Calculated properties

According to r²SCAN, Ge2La3Si2 [Immm, No. 71] has a volume of 24.7 Å³/atom.
According to r²SCAN, N3Ti4 [C2/m, No. 12] has a volume of 10.8 Å³/atom.
At the r2SCAN+rVV10 level, ThWB4 [Cmmm] shows a volume of 11.3 Å³/atom.
At the r2SCAN+rVV10 level, B4TaW2 [Immm, No. 71] shows a volume of 9.8 Å³/atom.
According to PBEsol, Ba9Ca17O27Pd [P3m1, No. 156] has a volume of 15.6 Å³/atom.
At the r2SCAN+rVV10 level, RbSc3S4 [P63/mmc] shows a volume of 20.5 Å³/atom.
At the r2SCAN+rVV10 level, O2Sc2Sr [I4/mmm, No. 139] shows a volume of 23.3 Å³/atom.
According to r2SCAN+rVV10, LaSe2 [P21/c, No. 14] has a volume of 26.0 Å³/atom.